Simulation summary

Within DD-RSH-CAM, a platinum-for-niobium substitution (PtNb) in B-Nb₂O₅ (C2/c) is found to have an emission width at 300 K (electron capture at charge 0) of 0.74 eV.

Interstitial palladium (Pdᵢ) in tetragonal BaTiO₃ (P4mm) was studied in HSE06 (remark: the perfect host is probably unstable at 0 K; a lower state may be missing; this method missed its lab check on levels), where its emission width at 300 K (hole capture at charge +1) equals 0.74 eV.

An iron-for-aluminum substitution (FeAl) in rhombohedral LaAlO₃ (R3̄c) was studied in HSE06 (remark: may be too deep; this method missed its lab check on levels), where its emission width at 300 K (hole capture at charge -1) equals 0.69 eV.

Within DD-RSH-CAM, interstitial ruthenium (Ruᵢ) in ordered In₀.₂₅Al₀.₇₅As (P4̄3m) (an ordered alloy) (remark: a lower state may be missing; this method missed its lab check on levels) is found to have an emission width at 300 K (electron capture at charge +1) of 0.27 eV.

A sodium-for-aluminum substitution (NaAl) in ordered Ga₀.₂₅Al₀.₇₅P (P4̄3m) (an ordered alloy) was studied in DD-RSH-CAM, where its emission width at 300 K (electron capture at charge -1) equals 0.33 eV.

A titanium-for-indium substitution (TiIn) in ordered In₀.₂₅Al₀.₇₅P (P4̄3m) (an ordered alloy) was studied in DD-RSH-CAM (remark: this method missed its lab check on levels), where its emission width at 300 K (electron capture at charge +1) equals 0.30 eV.

Interstitial ruthenium (Ruᵢ) in ZrSiO₄ (I4₁/amd) was studied in HSE06 (remark: a lower state may be missing; a charge may not be stable; this method missed its lab check on levels), where its emission width at 300 K (hole capture at charge +1) equals 0.83 eV.

A silicon-for-selenium substitution (SiSe) in ordered GeSe₀.₂₅S₀.₇₅ (P1̄) (an ordered alloy) was studied in HSE06 (remark: not converged with the cell's size; a charge may not be stable), where its emission width at 300 K (electron capture at charge -1) equals 0.29 eV.

An arsenic-for-zinc substitution (AsZn) in ordered Mg₀.₁₂₅Zn₀.₈₇₅Se (F4̄3m) (an ordered alloy, on the 4b site with 4 Se neighbours at a mean 2.47 Å) was studied in DD-RSH-CAM, where its emission width at 300 K (hole capture at charge 0) equals 0.50 eV.

Within DD-RSH-CAM, a gadolinium-for-zinc substitution (GdZn) in ZnTe (remark: this method missed its lab check on levels) is found to have an emission width at 300 K (hole capture at charge 0) of 0.31 eV.

A manganese-for-hafnium substitution (MnHf) in ordered Hf₀.₅Zr₀.₅O₂ (P1̄) (an ordered alloy) was studied in DD-RSH-CAM (remark: this method missed its lab check on levels), where its emission width at 300 K (electron capture at charge -1) equals 0.88 eV.

An iridium-for-lead substitution (IrPb) in macedonite (PbTiO₃) was studied in HSE06, where its emission width at 300 K (electron capture at charge 0) equals 0.62 eV.

Interstitial palladium (Pdᵢ) in argutite (GeO₂) was studied in HSE06 (remark: a lower state may be missing; this method missed its lab check on levels), where its emission width at 300 K (electron capture at charge +3) equals 0.73 eV.

Within DD-RSH-CAM, a gadolinium-for-aluminum substitution (GdAl) in MgAl₂O₄ spinel (remark: the carriers may be the host's own) is found to have an emission width at 300 K (electron capture at charge +1) of 0.81 eV.

Within DD-RSH-CAM, a platinum-for-aluminum substitution (PtAl) in ordered In₀.₅Al₀.₅P (P4̄m2) is found to have an emission width at 300 K (electron capture at charge 0) of 0.26 eV.

Within HSE06, an erbium-for-calcium substitution (ErCa) in CaF₂ (Fm3̄m) (remark: this method missed its lab check on levels) is found to have an emission width at 300 K (hole capture at charge 0) of 0.82 eV.

Within HSE06, a rhenium-for-niobium substitution (ReNb) in ferroelectric LiNbO₃ is found to have an emission width at 300 K (hole capture at charge +1) of 0.75 eV.

Within DD-RSH-CAM, a Bi atom occupying an Al lattice site in cubic Ga7AlAs8 (gallium aluminum arsenide) (F-43m) (ordered alloy) is found to have an emission width at 300 K (hole capture at charge 0) of 0.22 eV.

Within DD-RSH-CAM, an antimony-for-gallium substitution (SbGa) in luzonite-type Ga₀.₇₅Al₀.₂₅As (an ordered alloy) is found to have an emission width at 300 K (electron capture at charge +2) of 0.25 eV.

Interstitial chromium (Crᵢ) in paraguanajuatite (Bi₂Se₃) was studied in HSE06 (remark: a lower state may be missing; a charge may not be stable; this method missed its lab check on levels), where its emission width at 300 K (electron capture at charge +3) equals 0.29 eV.

A rhodium-for-magnesium substitution (RhMg) in ordered Mg₀.₇₅Cd₀.₂₅Te (P4̄3m) (an ordered alloy) was studied in DD-RSH-CAM, where its emission width at 300 K (hole capture at charge -1) equals 0.31 eV.

A cobalt-for-molybdenum substitution (CoMo) in 2H-MoSe₂ (P6₃/mmc) was studied in HSE06 (remark: this method missed its lab check on levels), where its emission width at 300 K (hole capture at charge -2) equals 0.20 eV.

Nb on Pb's site in galena (PbS) (Fm-3m) was studied in HSE06 (remark: this method missed its lab check on levels), where its emission width at 300 K (hole capture at charge +2) equals 0.28 eV.

Within DD-RSH-CAM, a vanadium-for-cadmium substitution in wurtzite CdSe (P6₃mc) (remark: this method missed its lab check on levels) is found to have an emission width at 300 K (hole capture at charge 0) of 0.40 eV.

A rhenium-for-zinc substitution (ReZn) in zinc-blende ZnS was studied in DD-RSH-CAM, where its emission width at 300 K (electron capture at charge +2) equals 0.32 eV.

A palladium-for-indium substitution (PdIn) in ordered In₀.₁₂₅Al₀.₈₇₅N (Cm) (an ordered alloy) was studied in HSE06, where its emission width at 300 K (hole capture at charge -1) equals 0.48 eV.

Within DD-RSH-CAM, a germanium-for-cadmium substitution (GeCd) in CdTe is found to have an emission width at 300 K (electron capture at charge +1) of 0.32 eV.

Within DD-RSH-CAM, interstitial chlorine (Clᵢ) in bixbyite La₂O₃ (remark: a lower state may be missing; the guest may have taken a host atom's site; this method missed its lab check on levels) is found to have an emission width at 300 K (electron capture at charge 0) of 0.73 eV.

A copper-for-magnesium substitution (CuMg) in ordered Mg₀.₅Zn₀.₅Se (P4̄m2) (an ordered alloy) was studied in HSE06 (remark: this method missed its lab check on levels), where its emission width at 300 K (electron capture at charge 0) equals 0.28 eV.

A niobium-for-gallium substitution (NbGa) in GaP was studied in DD-RSH-CAM, where its emission width at 300 K (electron capture at charge +1) equals 0.22 eV.